DFT results

When undoped HfS3 (ZrSe3 type, P21/m) is measured, the optical gap is 1.95 eV (diffuse reflectance spectroscopy). Ni substituting for Hf in HfS3 [P21/m] (1 in 8) was studied in HSE06 hybrid DFT (remark: doubtful), where its theoretical widest gap near the Fermi level equals 0.880 eV.